First-principles data

crystal & system & theory & remark & defect level (0/-1) measured from the valence band edge of monoclinic HfO2 [eV] & defect level (-1/-2) measured from the valence band edge of monoclinic HfO2 [eV] \\
\hline
interstitial O near the monoclinic HfO2(001)/amorphous SiO2 interface & 2.2 Å into the monoclinic HfO2 from interface 1, bonded to 2 Hf + 1 O at charge +2, bonded to 2 Hf + 1 Si at charge -2 & TASK & one site in one model; a metastable level in HSE06; the defect moves or rebonds away from this site; not converged with the cell's size; its depth differs with its charge; the same calculation in HSE06 missed its lab check & 0.87 & 1.03 \\